Computed values

According to r2SCAN+SOC, BaLaPd2Sb2 in P-3m1 (remark: doubtful: it includes the strain energy of another functional's geometry) has an energy of formation of -1.2 eV/atom.
According to PET-OMat-S (machine-learned potential), Ag2SSnTe2 in Cmc2_1 has an energy of formation of -0.2 eV/atom.
According to r2SCAN, ordered Sc2Si0.5Ge1.5O7 in P1 has an energy of formation of -3.0 eV/atom.
At the PBEsol level, AgAl12Cu4IrPt2 in Cm shows an energy of formation of -0.5 eV/atom.
According to rev-vdW-DF2, CdGeO4Zn in Cm (remark: doubtful: it includes the strain energy of another functional's geometry) has an energy of formation of -1.5 eV/atom.
At the PBEsol level, Rh3Sn in Pm-3m shows an energy of formation of -0.2 eV/atom.
According to r2SCAN, AuCuHf2Zn8 in Immm has an energy of formation of -0.2 eV/atom.
According to r2SCAN, tetragonal GeS2 in I-42d has an energy of formation of -0.4 eV/atom. Experimentally, GeS2 (phase not stated) has a formation enthalpy of -125.4 kJ/mol (298 K).
According to HSE06, CsF6LaRb2 in C2/m has an energy of formation of -3.4 eV/atom.
According to HSE06, a sheet of GeO in Pmn21 (1 layer) (remark: doubtful: it includes the strain energy of another functional's geometry) has an energy of formation of -1.1 eV/atom.
At the r2SCAN level, GaMg2MnN4 in Pmn2_1 shows an energy of formation of -0.7 eV/atom.
According to rVV10, Nb2S8SnTi in C2 has an energy of formation of -1.0 eV/atom.
According to vdW-DF3-opt2, ordered SrPb2Te1.5Se1.5 in C2/m (remark: doubtful: it includes the strain energy of another functional's geometry) has an energy of formation of -0.9 eV/atom.
According to r2SCAN, Ag10MgSc in Imm2 has an energy of formation of -0.1 eV/atom.
According to MACE-MPA-0 (machine-learned potential), Ga3NPSb in Cm has an energy of formation of -0.2 eV/atom.
According to r2SCAN-L, GeHfPt in P-62m (remark: doubtful: it includes the strain energy of another functional's geometry) has an energy of formation of -0.8 eV/atom.